Simulation summary

Compound; Case; Theory; Remark; Result
BHOH* → BH* + OH* on Mo(110); -; r²SCAN+rVV10//rev-vdW-DF2; not checked against measurements; ΔE_rxn (species adsorbed separately) -0.25 eV
bare ruthenium(0001); "reaction C6H9* + H2 → hexyne + H* at a full inhibitor layer of 3-hexyne (bound by hexyne → C6H9* + ½ H2; 3.2 per nm²), 1.57 nm² cell"; r²SCAN+rVV10; this method missed its lab check on layers' densities and losses; "ΔEr for forming the adsorbed products from the non-interacting reactants -1.02 eV; ΔE_rxn (separated reactants → separated products) 1.73 eV; E_des of the gaseous product 2.75 eV"